First-principles data

r2SCAN gives AgIn2Sn (P4/mmm) a C$_{abs}$/V of a small sphere in water (400–700 nm) of 4.7 μm²/μm³ and a C$_{abs}$/V of a small sphere in water (700–1350 nm) of 1.2 μm²/μm³.

r2SCAN gives tetragonal AgPt$_{2}$Y (No. 139) a C$_{abs}$/V of a small sphere in water (400–700 nm) of 14 μm²/μm³ and a C$_{abs}$/V of a small sphere in water (700–1350 nm) of 4.6 μm²/μm³.

r2SCAN gives tetragonal GaRu$_{5}$Sc$_{2}$Si$_{2}$ (No. 127) a C$_{abs}$/V of a small sphere in water (400–700 nm) of 10 μm²/μm³ and a C$_{abs}$/V of a small sphere in water (700–1350 nm) of 7.2 μm²/μm³.

r2SCAN gives orthorhombic Ag$_{5}$BiPd$_{6}$ (No. 65) a C$_{abs}$/V of a small sphere in water (400–700 nm) of 21 μm²/μm³ and a C$_{abs}$/V of a small sphere in water (700–1350 nm) of 4.9 μm²/μm³.

r2SCAN predicts that tetragonal CoNiScSi$_{2}$ (No. 119) has a C$_{abs}$/V of a small sphere in water (400–700 nm) of 18 μm²/μm³ and a C$_{abs}$/V of a small sphere in water (700–1350 nm) of 6.9 μm²/μm³.

r2SCAN gives monoclinic Co$_{2}$Sc$_{5}$ (No. 15) a C$_{abs}$/V of a small sphere in water (400–700 nm) of 15 μm²/μm³ and a C$_{abs}$/V of a small sphere in water (700–1350 nm) of 5.2 μm²/μm³.

r2SCAN gives orthorhombic RuSn$_{2}$Y (No. 63) a C$_{abs}$/V of a small sphere in water (400–700 nm) of 13 μm²/μm³ and a C$_{abs}$/V of a small sphere in water (700–1350 nm) of 5.6 μm²/μm³.

r2SCAN predicts that Sc11Ir4 (Fm-3m) has a C$_{abs}$/V of a small sphere in water (400–700 nm) of 12 μm²/μm³ and a C$_{abs}$/V of a small sphere in water (700–1350 nm) of 5.9 μm²/μm³.

r2SCAN predicts that orthorhombic Mg$_{3}$Pd$_{5}$ (No. 65) has a C$_{abs}$/V of a small sphere in water (400–700 nm) of 20 μm²/μm³ and a C$_{abs}$/V of a small sphere in water (700–1350 nm) of 5.7 μm²/μm³.

r2SCAN predicts that monoclinic Ag$_{8}$AuMg$_{2}$ (No. 12) has a C$_{abs}$/V of a small sphere in water (400–700 nm) of 31 μm²/μm³ and a C$_{abs}$/V of a small sphere in water (700–1350 nm) of 0.88 μm²/μm³.

r2SCAN gives V5Mo4Mn (P4/mmm) a C$_{abs}$/V of a small sphere in water (400–700 nm) of 10 μm²/μm³ and a C$_{abs}$/V of a small sphere in water (700–1350 nm) of 3.9 μm²/μm³.

r2SCAN predicts that cubic GaIrRuSc (No. 216) has a C$_{abs}$/V of a small sphere in water (400–700 nm) of 13 μm²/μm³ and a C$_{abs}$/V of a small sphere in water (700–1350 nm) of 8.5 μm²/μm³.

r2SCAN predicts that orthorhombic Al$_{2}$Pd$_{3}$Sr (No. 63) has a C$_{abs}$/V of a small sphere in water (400–700 nm) of 27 μm²/μm³ and a C$_{abs}$/V of a small sphere in water (700–1350 nm) of 3.9 μm²/μm³.

r2SCAN gives hexagonal CaGaSn (No. 194) a C$_{abs}$/V of a small sphere in water (400–700 nm) of 10 μm²/μm³ and a C$_{abs}$/V of a small sphere in water (700–1350 nm) of 1.5 μm²/μm³.

r2SCAN gives tetragonal Ti$_{2}$W (No. 139) a C$_{abs}$/V of a small sphere in water (400–700 nm) of 13 μm²/μm³ and a C$_{abs}$/V of a small sphere in water (700–1350 nm) of 4.8 μm²/μm³.

r2SCAN predicts that orthorhombic PdSiY$_{2}$ (No. 38) has a C$_{abs}$/V of a small sphere in water (400–700 nm) of 21 μm²/μm³ and a C$_{abs}$/V of a small sphere in water (700–1350 nm) of 6.2 μm²/μm³.

r2SCAN predicts that tetragonal ordered Sn$_{2}$Sb$_{0.5}$As$_{2.5}$ (No. 139) has a C$_{abs}$/V of a small sphere in water (400–700 nm) of 6.4 μm²/μm³ and a C$_{abs}$/V of a small sphere in water (700–1350 nm) of 3.1 μm²/μm³.

r2SCAN predicts that rhombohedral AlPt$_{2}$Sn$_{4}$ (No. 166) has a C$_{abs}$/V of a small sphere in water (400–700 nm) of 11 μm²/μm³ and a C$_{abs}$/V of a small sphere in water (700–1350 nm) of 3.5 μm²/μm³.

r2SCAN predicts that monoclinic CaScSe$_{4}$Y$_{2}$ (No. 10) has a C$_{abs}$/V of a small sphere in water (400–700 nm) of 30 μm²/μm³ and a C$_{abs}$/V of a small sphere in water (700–1350 nm) of 18 μm²/μm³.

r2SCAN predicts that orthorhombic Ir$_{2}$MgPdY$_{3}$Zn$_{2}$ (No. 38) has a C$_{abs}$/V of a small sphere in water (400–700 nm) of 16 μm²/μm³ and a C$_{abs}$/V of a small sphere in water (700–1350 nm) of 4.5 μm²/μm³.

r2SCAN gives hexagonal Ge$_{4}$Sn$_{2}$V$_{6}$Y (No. 191) a C$_{abs}$/V of a small sphere in water (400–700 nm) of 14 μm²/μm³ and a C$_{abs}$/V of a small sphere in water (700–1350 nm) of 4.9 μm²/μm³.

r2SCAN predicts that tetragonal IrPdSc$_{2}$ (No. 123) has a C$_{abs}$/V of a small sphere in water (400–700 nm) of 24 μm²/μm³ and a C$_{abs}$/V of a small sphere in water (700–1350 nm) of 6.4 μm²/μm³.

r2SCAN gives tetragonal Ru$_{3}$Si$_{2}$V (No. 123) a C$_{abs}$/V of a small sphere in water (400–700 nm) of 7.7 μm²/μm³ and a C$_{abs}$/V of a small sphere in water (700–1350 nm) of 4.8 μm²/μm³.

r²SCAN+rVV10 gives monoclinic bismuth monophosphide (BiP) (No. 12) a C$_{abs}$/V of a small sphere in water (400–700 nm) of 21 μm²/μm³ and a C$_{abs}$/V of a small sphere in water (700–1350 nm) of 4.9 μm²/μm³.